Computed values

Ru7Nb3O20 [P21/m] by r²SCAN → ΔE_f -1.72 eV atom⁻¹
W6MoSe6S8 [R3], neutral Mo vacancy (VMo) by r2SCAN+rVV10 → change in net magnetic moment per vacancy 0.00 Bohr magnetons
ordered TaFeRuGa0.6Al0.4 [P4/nmm] by HSE06 → calculated band gap E_g 0.00 eV
BaCu3 [Pmmn] by r²SCAN → net magnetic moment μ 0.00 Bohr magnetons per atom
ordered Li2Cd0.5Zn0.5In2Se2S3 [C2] by r2SCAN+rVV10 → volumetric mass density 4.13 g cm⁻³, ΔE vs. competing phases 11 meV/atom, atomisation energy per atom 3.50 eV atom⁻¹
Ba4Cu2MgScO5TeSeF [P4/nmm] by HSE06+D3 → net magnetic moment μ 0.00 Bohr magnetons per atom
KTbS2 [R-3m], (10-14) facet by r²SCAN → E_surf 0.44 J m⁻²
WSi2N4 [R3m] by HSE06 → calculated band gap E_g 2.60 eV
Ta6Ru6AsTe23 [Cm] by r²SCAN → mean atomic volume 27.2 Å³/atom
Mo4CrAs4 [I4/m] by PBEsol → max. atomic moment 0.90 Bohr magnetons, saturation magnetization 0.00 T, magnitude of the spin polarization at the Fermi level 0.00 %, energy gain of the FM state over the most stable alternative spin configuration -11 meV per magnetic atom
Sc2AgGa [Fm-3m] by r²SCAN → net magnetic moment μ 0.00 Bohr magnetons per atom
Pb2MgSe3 [P-3m1] by r2SCAN+rVV10 → net magnetic moment μ 0.00 Bohr magnetons per atom